{"formula": "Fm-3m BaF2(110) on Pnma YF3(010)", "xc": "r2SCAN+rVV10", "ideal work of separation [J m⁻²]": 0.531, "shortest film–substrate distance [angstrom]": 2.23, "interfacial dipole shift [eV]": -2.58}
{"formula": "Pm-3m KMgF3(100) on P4/nmm LaOF(001)", "xc": "r2SCAN+rVV10", "ideal work of separation [J m⁻²]": 1.47, "shortest film–substrate distance [angstrom]": 1.88, "interfacial dipole shift [eV]": -1.88}